Calculated properties

cubic TiSc₃N₄ in #221
functional: r2SCAN+rVV10
remark: doubtful: it includes the strain energy of another functional's geometry
formation energy: -2.21 eV per atom

tetragonal Li₃PS₄ in #121
functional: HSE06+BSE
binding energy of the lowest direct exciton: 0.705 eV
refractive index at 589 nm with excitons: 2.294

LaGa2 in Fd-3m, Pb substituting for Ga, 6.25% Pb
functional: r²SCAN
lattice constant a: 8.120 Å
mean distance from the doped site to its 6 nearest neighbours: 3.010 Å
change in volume per atom: 3.041 %

cubic Cu₃Ru₄O₁₂ in #204, N atom occupying an O lattice site, 1 out of 24
functional: r2SCAN+D3(BJ)-ATM
remark: doubtful: it includes the strain energy of another functional's geometry
substitution energy: 2.21 eV

monoclinic ordered MoTa₁.₅Nb₀.₅AlC₃ in #6
functional: r²SCAN
volume: 11.6 Å³ per atom

Ta3Pd in Cmmm, (100) surface, 8.6 Å film
functional: r²SCAN
work function: 4.01 eV

hexagonal Zr₄C₂SbS in #187, (11-20) surface plane, d_slab = 5.1 Å
functional: r²SCAN
mean distance to the nearest neighbour: 2.357 Å
distance between the film's outermost nuclei: 4.177 Å
shortest distance between two atoms: 2.166 Å

orthorhombic ordered GaP₀.₆Sb₀.₄ in #44, (010) surface plane, d_slab = 10.1 Å
functional: HSE06
theoretical band gap: 1.07 eV

DyCuOSe in P4/nmm
functional: r²SCAN
remark: not the ground state
magnetic moment: 1.25 μB per atom

rhombohedral Sn₂RbCsO₃ in #166, S atom occupying an O lattice site, 1 out of 12
functional: HSE06
remark: doubtful: it includes the strain energy of another functional's geometry
substitution energy: 1.80 eV

cubic CdNi₄Pr in #216, In atom occupying a Cd lattice site, 1 out of 4
functional: SevenNet-l3i5 (machine-learned potential)
substitution energy: -0.22 eV

monoclinic ordered Pt₂Ge₀.₂Si₀.₈ in #12, Cu atom occupying a Pt lattice site (next to 1 Ge, 6 Pt and 3 Si), Cu doping level: 5%
functional: rev-vdW-DF2
density of states within about 0.4 eV of the Fermi level: 0.266 states/eV per atom

monoclinic Sc₅GeS₅ in #12
functional: PBEsol
density of states within about 0.4 eV of the Fermi level: 0.213 states/eV per atom
shear modulus (Hill average): 57.36 GPa
Young's modulus (Hill average): 140.2 GPa
highest zone-centre vibration of the computed cell: 320.4 cm⁻¹
Poisson's ratio (Hill average): 0.222
longitudinal speed of sound in a polycrystal: 6.661 km/s

AlB2-type NbB2 in P6/mmm, Cu substituting for Nb, 1 in 8
functional: r²SCAN
substitution energy: 3.00 eV

hexagonal Al₃Cu₂PdZr₃ in #189, Ag atom occupying a Cu lattice site, 1 out of 12
functional: PET-OMAD-S (machine-learned potential)
substitution energy: 0.45 eV

FeIr4 in C2/m, Zn substituting for Fe, 1 in 6
functional: LDA
density of states within about 0.4 eV of the Fermi level: 0.964 states/eV per atom
spin polarisation near the Fermi level: 0.76 %
net spin moment of the cell: 2.671 μB
largest spin moment on one atom: 2.439 μB

cubic Be₃MnSe₄ in #215
functional: HSE06
remark: not the ground state
hole mass (harmonic mean over directions): 0.446 m_e
largest spin moment on one atom: 4.438 μB
energy of mixing from BeSe and MnSe in the F-43m structure: 67.12 meV/atom

CaScCuS2Te in Cmcm, neutral Sc vacancy, 36-atom cell
functional: PBEsol
theoretical widest gap near the Fermi level: 0.326 eV
theoretical gap between filled and empty levels: 0.000 eV

orthorhombic MoNa₅NO₄ in #63, Ge atom occupying a N lattice site, 1 out of 4
functional: r²SCAN
lattice constant a: 9.787 Å
lattice constant b: 5.967 Å
lattice constant c: 10.62 Å
mean distance from the doped site to its nearest neighbour: 2.372 Å
change in volume per atom: 3.324 %

hexagonal NiCo₂Ru in #187, (11-20) surface plane, d_slab = 3.8 Å
functional: HSE06
remark: doubtful: the run may have ended in a false, metastable or unconverged electronic or spin state
work function: 4.16 eV

orthorhombic B₃P₂Sb in #44
functional: HSE06
theoretical widest gap near the Fermi level: 1.181 eV
theoretical gap between filled and empty levels: 1.181 eV

trigonal ordered Na₀.₅Li₀.₅BeAs in #164, (11-20) surface plane, d_slab = 3.8 Å
functional: TPSS
theoretical smallest direct gap: 1.946 eV

rhombohedral Th₂S₂SeH₂ in #166
functional: PET-OMat-S+D3(BJ) (machine-learned potential)
lowest optical phonon at the zone centre (negative if imaginary): 50.36 cm⁻¹

triclinic PtCl₂Br₂ in #2, Te atom occupying a Br lattice site, 1 out of 14
functional: rVV10
net spin moment of the cell: 1 μB
largest spin moment on one atom: 0.449 μB